{"formula": "Tl2CsRbBrCl3", "sg": "No. 6", "xc": "r2SCAN meta-GGA", "crystal density [g/cm3]": 4.493, "nearest-neighbor distance averaged over all atoms [Å]": 3.276, "a-axis length [Å]": 8.169, "unit-cell parameter b [Å]": 4.747, "lattice parameter c [Å]": 8.216, "β (conventional cell) [deg]": 109.3}
{"formula": "MgPb2SSe2", "sg": "No. 44", "xc": "r2SCAN meta-GGA", "crystal density [g/cm3]": 6.793, "nearest-neighbor distance averaged over all atoms [Å]": 2.834, "a-axis length [Å]": 4.091, "unit-cell parameter b [Å]": 5.957, "lattice parameter c [Å]": 12.61, "average of the 6 shortest interatomic distances from the Mg site [Å]": 2.810}